{"formula": "Zr2VS4Se2", "sg": "P3m1", "case": "at 6 GPa", "xc": "HSE06+D3(BJ)", "mean density of states in a window of roughly ±0.2 eV centred on EF [states/eV per atom]": 0.103, "spin polarization around the Fermi energy [%]": 11.85, "largest on-site spin moment [μB]": 1.331}
{"formula": "GaMgB₄", "sg": "Immm, orthorhombic", "xc": "MACE-MPA-0 (machine-learned potential)", "incompressibility [GPa]": 172}
{"formula": "Sn₂C₃", "sg": "Imma, orthorhombic", "xc": "HSE06+D3(BJ)", "remark": "doubtful: it relaxed to a cell whose proportions differ from the given one's by over 8%", "theoretical Eg [eV]": 0.00}
{"formula": "Cu₂SrGeSe₄", "sg": "P3₂21, trigonal", "xc": "PBEsol", "formation energy [eV/atom]": -0.68}
{"formula": "Hg₃CdS₄", "sg": "R3m, rhombohedral", "xc": "r2SCAN", "mass density [g cm⁻³]": 6.729, "mean NN distance [Å]": 2.563, "cell length a [Å]": 4.192, "cell parameter along the c axis [Å]": 40.99, "average S-site bond length (4 nearest neighbors) [Å]": 2.565}
{"formula": "CuCoO₄", "sg": "I4₁md, tetragonal", "case": "under 4 GPa pressure", "xc": "LDA", "net spin moment [μ_B/atom]": 0.30}
{"formula": "InAl5As5Sb", "sg": "Cm", "xc": "r2SCAN", "remark": "doubtful", "average electron effective mass [mₑ]": 0.32}
{"formula": "Zn₂CoGe", "sg": "P6₃/mmc, hexagonal", "xc": "MACE-MPA-0 (machine-learned potential)", "elastic stiffness constant C44 [GPa]": 56.53, "Voigt-Reuss-Hill Poisson ratio ν_VRH": 0.311, "vL (polycrystal) [km/s]": 5.313, "transverse sound velocity vt of the polycrystalline aggregate [km/s]": 2.781, "Debye temperature ΘD from the average sound velocity [K]": 383.5}
{"formula": "Sn₆AuPd", "sg": "R-3, rhombohedral", "case": "in the unit cell of NiAuSn₆", "xc": "r2SCAN-L", "mean density of states in a window of roughly ±0.2 eV centred on EF [states/eV per atom]": 0.410}
{"formula": "27H-SiC", "case": "+1% biaxial strain in (0001), no Poisson relaxation", "xc": "r2SCAN", "average in-plane normal stress (+ tensile, − compressive) [GPa]": 6.051}
{"formula": "Ni3Sb", "sg": "P63/mmc", "xc": "MACE-MPA-0 (machine-learned potential)", "incompressibility [GPa]": 157}
{"formula": "Pu4LaCo3", "sg": "I4/mcm", "xc": "AM05", "remark": "doubtful", "mean density of states in a window of roughly ±0.4 eV centred on EF [states/eV per atom]": 2.869, "spin polarization around the Fermi energy [%]": 70.21, "largest on-site spin moment [μB]": 4.974}
{"formula": "C6H15N3O7", "sg": "P21", "case": "at 1 GPa", "xc": "HSE06+D3(BJ)", "theoretical Eg [eV]": 5.48}
{"formula": "HgF", "sg": "I4/mmm", "case": "at 1.5 GPa", "xc": "r2SCAN+D3(BJ)", "remark": "without LO-TO splitting", "maximum zone-center phonon frequency (no LO-TO splitting) [cm⁻¹]": 334}
{"formula": "C₆H₄INO", "sg": "P2₁, monoclinic", "xc": "HSE06+D3", "theoretical Eg [eV]": 2.49}
{"formula": "NbTa₅C₃", "sg": "P31m, trigonal", "xc": "SCAN+rVV10", "average volume per atom [Å^3/atom]": 13.6}
{"formula": "C₁₆H₄F₆P₂O₂", "sg": "P-1, triclinic", "xc": "HSE06+D3(BJ)", "remark": "without LO-TO splitting", "maximum zone-center phonon frequency (no LO-TO splitting) [cm⁻¹]": 3254}
{"formula": "Ti10Mn8FeCo", "sg": "I4/mmm", "xc": "MACE-MPA-0 (machine-learned potential)", "remark": "without LO-TO splitting", "maximum zone-center phonon frequency (no LO-TO splitting) [cm⁻¹]": 305}
{"formula": "Zr₂HfGeO₈", "sg": "Cmmm, orthorhombic", "xc": "PBEsol", "G_VRH [GPa]": 103.7, "Hill-averaged Young's modulus [GPa]": 268.4, "Voigt-Reuss-Hill Poisson ratio ν_VRH": 0.294, "vL (polycrystal) [km/s]": 7.346, "transverse sound velocity vt of the polycrystalline aggregate [km/s]": 3.970}
{"formula": "Ga₄In₃Sb₄As₃", "sg": "R3m, rhombohedral", "case": "+3.6% biaxial strain in (0001), no Poisson relaxation", "xc": "PBEsol", "E_strain [meV/atom]": 25.10, "average in-plane normal stress (+ tensile, − compressive) [GPa]": 3.671}
{"formula": "ULa₆O₁₂", "sg": "R-3, rhombohedral", "case": "+1.5% biaxial strain in (0001), no Poisson relaxation", "xc": "PBEsol", "remark": "without LO-TO splitting", "maximum zone-center phonon frequency (no LO-TO splitting) [cm⁻¹]": 668}
{"formula": "Pb₄Ge₃Sn", "sg": "Cmm2, orthorhombic", "xc": "r2SCAN", "mean density of states in a window of roughly ±0.2 eV centred on EF [states/eV per atom]": 0.222}
{"formula": "CdAg₂S₂", "sg": "P2₁/c, monoclinic", "xc": "r2SCAN", "average volume per atom [Å^3/atom]": 20.6}
{"formula": "TiNi5Cu10", "sg": "Cmmm", "xc": "TM", "mean density of states in a window of roughly ±0.4 eV centred on EF [states/eV per atom]": 0.723}
{"formula": "C₂Cl₆Zn", "sg": "P2₁/c, monoclinic", "case": "under 2 GPa pressure", "xc": "HSE06+D3", "average volume per atom [Å^3/atom]": 22.3}
{"formula": "fluorite-type SiO₂", "xc": "RPA@r2SCAN", "E − E(Pa-3) [meV/atom]": 804.9}
{"formula": "Sn₂CuSb₃", "sg": "Cm, monoclinic", "case": "+0.5% biaxial strain parallel to (001)", "xc": "PBEsol", "mean density of states in a window of roughly ±0.4 eV centred on EF [states/eV per atom]": 0.233, "E_strain [meV/atom]": 0.404, "average in-plane normal stress (+ tensile, − compressive) [GPa]": 0.458}
{"formula": "MgHgS2", "sg": "P3m1", "xc": "PBEsol", "average volume per atom [Å^3/atom]": 24.0}
{"formula": "PbSn₃Au₂", "sg": "P-4m2, tetragonal", "xc": "r2SCAN", "ΔE relative to the Pn-3m configuration [meV/atom]": -5.666}
{"formula": "C3F5AuClN", "sg": "P21/m", "xc": "MS-B86bl", "remark": "doubtful: it includes the strain energy of another functional's geometry", "formation energy [eV/atom]": -0.78}
{"formula": "HfMnIr", "sg": "Imma", "xc": "PBEsol", "formation energy [eV/atom]": -0.65}
{"formula": "Al₃CoAg₂", "sg": "P3m1, trigonal", "xc": "EAM (force field)", "remark": "doubtful: it relaxed to a cell whose proportions differ from the given one's by over 8%", "G_VRH [GPa]": 34.22, "Hill-averaged Young's modulus [GPa]": 92.91, "elastic stiffness constant C11 [GPa]": 180.4, "elastic stiffness constant C12 [GPa]": 99.45, "elastic stiffness constant C13 [GPa]": 71.47, "elastic stiffness constant C33 [GPa]": 145.4}